First-principles data

According to r2SCAN+rVV10, SiO2 (001) [P41212] grown on TiN (100) (remark: this method missed its lab check) has an out-of-plane ε∞ of the film of 2.25.
At the r2SCAN+rVV10 level, c-BN (110) grown on CoSi2 (110) (remark: this method missed its lab check) shows an out-of-plane ε∞ of the film of 4.48.
According to r2SCAN+rVV10, trigonal La2O3 (0001) grown on NiSi (001) (remark: this method missed its lab check) has an out-of-plane ε∞ of the film of 4.41.
At the r2SCAN+rVV10 level, Pnma YF3(010) on Fm-3m TiN(100) (remark: this method missed its lab check) shows an out-of-plane ε∞ of the film of 2.59.
According to r2SCAN+rVV10, P42/nmc ZrO2(001), distorted by relaxation, on Fm-3m HfN(100) (remark: this method missed its lab check) has an out-of-plane ε∞ of the film of 4.87.
At the r2SCAN+rVV10 level, Fd-3m La2Zr2O7(110) on P63/mmc Ti(0001) (remark: this method missed its lab check) shows an out-of-plane ε∞ of the film of 4.49.
According to r2SCAN+rVV10, ferroelectric orthorhombic HfO2 (100) grown on HfN (100) (remark: this method missed its lab check) has an out-of-plane ε∞ of the film of 4.64.
According to r2SCAN+rVV10, SiO2 grown on Si (100), model with a dimer (remark: not checked against measurements) has an out-of-plane ε∞ of the film of 2.09.
According to r2SCAN+rVV10, MgF2 (101) grown on Pd (111) (remark: this method missed its lab check) has an out-of-plane ε∞ of the film of 1.98.
At the r2SCAN+rVV10 level, trigonal La2O3 (0001) grown on Cu (111) (remark: this method missed its lab check) shows an out-of-plane ε∞ of the film of 4.42.
According to r2SCAN+rVV10, ferroelectric orthorhombic ZrO2 (110) grown on NiAl (110) (remark: this method missed its lab check) has an out-of-plane ε∞ of the film of 5.12.
At the r2SCAN+rVV10 level, Si2N2O (010) grown on Ti (10-10) (remark: this method missed its lab check) shows an out-of-plane ε∞ of the film of 3.27.
According to r2SCAN+rVV10, YScO3 (100) grown on IrO2 (100) (remark: this method missed its lab check) has an out-of-plane ε∞ of the film of 4.43.
According to r2SCAN+rVV10, ferroelectric orthorhombic ZrO2 (100) grown on Ta (100) (remark: this method missed its lab check) has an out-of-plane ε∞ of the film of 4.91.
At the r2SCAN+rVV10 level, P63mc AlN(10-10) on Pnma NiSi(011) (remark: this method missed its lab check) shows an out-of-plane ε∞ of the film of 4.20.
According to r2SCAN+rVV10, BaZrO3 (100) grown on Ti (10-10) (remark: this method missed its lab check) has an out-of-plane ε∞ of the film of 4.53.
At the r2SCAN+rVV10 level, rhombohedral Al2O3 (0001) grown on Pd (111) (remark: this method missed its lab check) shows an out-of-plane ε∞ of the film of 3.09.
At the r2SCAN+rVV10 level, R3c LiTaO3(11-20) on Fm-3m NiSi2(110) (remark: carriers leaked into the film; this method missed its lab check) shows an out-of-plane ε∞ of the film of 4.70.
At the r2SCAN+rVV10 level, BeO (10-10) grown on Al (100) (remark: this method missed its lab check) shows an out-of-plane ε∞ of the film of 2.95.
According to r2SCAN+rVV10, tetragonal HfO2 (100) (distorted by relaxation) grown on NiAl (110) (remark: this method missed its lab check) has an out-of-plane ε∞ of the film of 4.88.
According to r2SCAN+rVV10, YOF (0001) grown on ZrN (100) (remark: carriers leaked into the film; this method missed its lab check) has an out-of-plane ε∞ of the film of 3.11.
At the r2SCAN+rVV10 level, LaOF (100) grown on Ni (110) (remark: this method missed its lab check) shows an out-of-plane ε∞ of the film of 3.55.
At the r2SCAN+rVV10 level, CaZrO3 (001) grown on Ta (110) (remark: this method missed its lab check) shows an out-of-plane ε∞ of the film of 4.29.
At the r2SCAN+rVV10 level, LaOF (100) grown on FeCo (110) (remark: this method missed its lab check) shows an out-of-plane ε∞ of the film of 3.55.